r2SCAN with HSE06 band edges gives a Zn dopant on an In site (ZnIn) in InAl3P4 (P-43m, cubic) (an ordered alloy) (remark: may be too deep; the host's gap may be too narrow; only probably shallow; this method missed its lab check) a (−1/0) defect level above the top of the valence band of 0.18 eV and a (−1/0) defect level below the bottom of the conduction band of 2.22 eV. CCSD(T)//ωB97X-D3(BJ) predicts that [M − C3H7]⁺ formation by electron-impact dissociative ionization of gas-phase M = Ge(i-C3H7)Cl3, e⁻ + M → GeCl3⁺ + •CH(CH3)2 + 2 e⁻ (remark: not checked against measurements) has a 0 K thermochemical threshold energy of 11.73 eV. harmonic transition-state theory on rev-vdW-DF2 gives scission of surface-bound COH into surface-bound OH and a carbon adatom on the Al termination of NiAl(100) (remark: this method missed its lab check on barriers; the saddle has no imaginary mode on a rigid slab) a log10 k_f(200 °C) in s⁻¹ of 8.7, a log10 k_f(300 °C) in s⁻¹ of 9.2, a log10 k_f(400 °C) in s⁻¹ of 9.6 and a log10 of the reverse rate constant in s⁻¹ at 300 °C, per site at unit coverages of -12.5. r²SCAN predicts that a free-standing [0001] nanowire (d = 0.82 nm) of Al3Ir (P63/mmc, hexagonal) (27 atoms per repeat, as Al20Ir7, 300 K, current along the wire, by projection on atomic spheres) (remark: partly reconstructed from the ideal cut) has a fraction of the ballistic conductance carried by undercoordinated atoms of 88.0 %. optB88-vdW on rev-vdW-DF2 geometries gives an ordered monolayer of the phosphonic acid C6H7O3P (R-PO(OH)2 → RPO3* + H2, R = phenyl) on clean Rh(111) single-crystal surface (4.6 molecules per nm², 2 per cell) (remark: this kind of calculation missed its lab check; such changes were mostly too negative; noisy by about 0.05 eV) a change in work function after coating (Δφ) of -1.29 eV. HSE06 on r2SCAN geometries predicts that an O atom (bonded to 1 Ga and 3 Zn at 1.85 to 2.07 Å) in amorphous Ga-Zn-O with Ga:Zn = 1:2 (defect-free, quenched sample 4) (remark: such values missed their lab check; a learned potential made the glass) has a ¹⁷O QCC (C_Q) of 2.70 MHz. HSE06-D3(BJ)//r2SCAN+rVV10 gives the etch step (*Si)2(*SiH)SiH + F2(g) → (*Si)(*SiH)SiHF + *SiF (F2 breaking the Si-Si back bond; doped with P; P in place of a subsurface Si, two bonds from the site) on hydrogen-passivated Si(100)-2×1 surface with one hydrogen atom on each dimer atom (1.18 nm² cell) (remark: not checked against measurements; a state is metallic, and so sensitive to the k-mesh; for very heavy doping, and the dopant's effect is uncertain by about 0.1 eV; its electronic state is in doubt) an E(product) − E(separated reactants) of -6.60 eV. r²SCAN predicts that the Fe–Cl complex (FeGa–ClO) in beta-gallium sesquioxide (in its lowest form at each charge) (remark: the supercell may bias an open shell's anisotropy; not checked against measurements) has a minimum eigenvalue of the elastic dipole tensor P(q = +1), electron chemical potential at the VBM (positive for a defect that expands the host) of 10.5 eV, an intermediate principal value of the elastic dipole tensor (positive = expansive) for charge state +1, Fermi level at the VBM of 12.8 eV and a maximum eigenvalue of the elastic dipole tensor P_ij for q = +1 and E_F = E_VBM (positive = expansive) of 16.7 eV. PBEsol on HSE06 geometries gives Ru at an interstitial site (Ru(i)) in α-aluminum(III) oxide (charge -1, spin 1/2, about C1 symmetry, nucleus: Al with 4 O at 1.78 to 2.00 Å and 1 Ru at 2.28 Å, 2.28 Å from the atom with the most spin) (remark: this charge is never the stable one) a ²⁷Al nuclear quadrupole coupling constant (NQCC) of -10.3 MHz and an integrated spin magnetization in the atom's Voronoi volume of -0.006 electrons. HSE predicts that Y on Ge's site next to interstitial H in α-quartz GeO2 (P3121) (charge +1, spin 1/2, about C1 symmetry, nucleus: O with 1 Ge at 1.79 Å and 1 Y at 3.03 Å, with the most spin) (remark: a lower, rearranged state exists) has a smallest-magnitude principal value of the ¹⁷O hyperfine tensor of 98.2 MHz, a ¹⁷O HFC principal value A_ii (second largest in magnitude) of 102 MHz, a principal component of A(¹⁷O) with the largest absolute value of -313 MHz and a core spin-polarisation contribution to A_iso(¹⁷O) of 117 MHz. r²SCAN gives a Ga atom (bonded to 4 O; to 5 O without the defect; 2.29 Å from the defect) at an O vacancy (charge 0; the missing O was bonded to 1 In and 3 Ga; nearest metals Ga at 1.6 Å, Ga at 1.7 Å, Ga at 2.3 Å, In at 2.7 Å and Ga at 3.2 Å) in amorphous In-Ga oxide (In:Ga = 1:2) (remark: such values missed their lab check; a learned potential made the glass) a ⁷¹Ga QCC (C_Q) of 31.1 MHz and an asymmetry parameter of the nuclear quadrupole interaction of 0.59. rev-vdW-DF2 gives the reaction SiH2Cl2* → SiHCl2* + H* on Ni-terminated δ-Ni2Si(100) (axes b < a < c) precovered with 2.9 CH2CHCH2 per nm² (1.05 nm² cell) (remark: not checked against measurements; the layer rearranges into a higher form than its reference, and a lower one may exist) a reaction energy with each species adsorbed separately of -0.09 eV.